Computed values

When Hf-substituted GaAs (F-43m, Ga-site dopant fraction 6.25%, dopant concentration 1.4×10²¹ cm⁻³) (periodic array of neutral dopants, at the undoped r2SCAN lattice, no spin-orbit coupling) is calculated with HSE06 on r²SCAN geometries (remark: not checked against measurements), the mean energy of the second-lowest minority-spin Hf d level in the conduction band (above the valence band edge) is 2.71 eV, the bottom of the second-lowest minority-spin Hf d level in the conduction band (above the valence band edge) is 2.55 eV, the top of the second-lowest minority-spin Hf d level in the conduction band (above the valence band edge) is 2.83 eV, the filling of the second-lowest minority-spin Hf d level in the conduction band is 0.0 % and the share on Hf of the second-lowest minority-spin Hf d level in the conduction band is 42 %.